1. GaP, N_P-O_P, charge 0, Cs symmetry, local vibrational mode: the 2nd highest of 5: PBEsol at r2SCAN's lattice harmonic vibrational frequency (64-site supercell, single k-point) 467 cm⁻¹
2. vertically stacked bilayer of SnSSe over ZrS2 (SnSSe ordered Se-Sn-S from below) in AbC CbA stacking, sites lettered from the bottom, anions in capitals, strained to a common lattice: HSE06-D3(BJ) on r2SCAN+rVV10 geometries (remark: not checked against measurements; sensitive to the layer spacing, which this method didn't relax) relative energy ΔE (reference: AbC AcB stacking) 114.72 meV per unit cell
3. NH2/NH-terminated β-Si3N4(0001) (6.0 NH2 nm⁻², 6.0 NH nm⁻²), band of the rock of CH3 bonded to N (the 3rd highest in wavenumber of 3 such; 4 modes per cell) at the reacting site before the step N-Hf(NH2)(NMe2)2* + NH3 → N-Hf(NH2)2(NMe2)* + HNMe2 (earlier: Hf(NMe2)4 binds at N-H and loses NMe2 as HNMe2, then NH3 replaces the grafted group's NMe2 with NH2, releasing HNMe2), 1.5 nm² cell: GGA-PBEsol (remark: not checked against measurements; rough, from few k-points) absolute IR intensity A per cell (E ∥ surface, both directions summed) 1.7 km/mol
4. AlH3(N(CH3)3)* on Al/Co-terminated CoAl(110) precovered with 3.3 CH2CHCH2 nm⁻², 0.91 nm² cell: RPBE//rev-vdW-DF2 (remark: the same calculation in rev-vdW-DF2 missed its lab check on clean surfaces) E_ads (negative if bound) -1.32 eV
5. OH⁻-mediated In–P bond scission in the InP model cluster In(OH)2(H2O)-PH2 in water, 6 further explicit waters, etchant at 1 mol/L, an alternative to the lowest path found, hydrolysis: LC-ωPBE-D3(BJ)/SMD//B3LYP-D4 (remark: this method missed its lab check; the metal has fewer neighbors than in many solids, so may react far more easily than its film; the metal may hold too few waters; ωB97M-V's barriers on metals are below measured ones) Gibbs free energy barrier at 25 °C (largest rise from the reactants or any preceding minimum) 96.8 kJ/mol
6. orthorhombic (Pca2_1) Hf0.5Zr0.5O2(001) ferroelectric capacitor with O-terminated RuO2(100) electrodes at zero bias, 8 cation planes thick, ordered alloy, rutile RuO2 strained to fit the film, abrupt single-domain model, polarization counted from cubic fluorite, with 1 O removed for each outermost cation at its top interface, polarized away from the top interface: PBEsol on r2SCAN+rVV10 geometries (remark: the same calculation in HSE06 missed its lab check; an electrode reconstructed; sensitive to spin) electron barrier Φe at the interface with negative bound polarization charge 1.90 eV, Φn (P pointing toward the interface) 1.49 eV, hole barrier Φh at the interface with negative bound polarization charge 2.13 eV, p-type SBH (polarization into the interface) 2.54 eV
7. hexagonal Ru (space group P63/mmc, No. 194), S randomly substituted for Ru, 12.0 per 100 lattice sites: r2SCAN on PBEsol geometries (remark: many defects may have changed form on relaxing) electronic density of states at the Fermi energy, N(EF) 0.83 states/(eV atom)
8. the reaction Al(C2H5)3F* → Al(C2H5)3* + F* on Al/Ru-terminated RuAl(110): rev-vdW-DF2 (remark: this method missed its lab check; a bond is so stretched that an adsorbate may be little more than its pieces) Ea from the adsorbed reactant 0.28 eV